Computed values

With r2SCAN+SOC, we obtain for Ba2Ca2SbBiS (I4mm) a formation enthalpy of -1.59 eV per atom. With GAM, we obtain for the (001) surface of CsKO (C2/m) (6.8 Å film) a valence band maximum below the vacuum level of 2.05 eV.